Simulation summary

1. thermal ALD of HfN on Hf/N-terminated HfN(100) from Hf(N(CH3)2)3Cp, then (CH3)2NNH2, doses: 10 Pa for 2 s then 100 Pa for 10 s, with 5 s purges: a mean-field microkinetic model on RPBE//rev-vdW-DF2 (worse than guessing on published processes) (remark: this model missed its lab check; the model lacks some of a nitride's states, so a lack of growth may be false; growth from the precursor alone may be false; the model has no sink for the precursor's carbon, so any that stays limits growth; saturation is unsure, as dense layers rebuild the surface; no growth of HfN; that may be false, as this functional puts deposition too far uphill) net Hf growth per cycle (100 °C) 0.00 atoms/nm², net N growth per cycle (100 °C) 0.00 atoms/nm², net Hf growth per cycle (200 °C) 0.00 atoms/nm², net N growth per cycle (200 °C) 0.00 atoms/nm², net Hf growth per cycle (300 °C) 0.00 atoms/nm², net N growth per cycle (300 °C) 0.00 atoms/nm²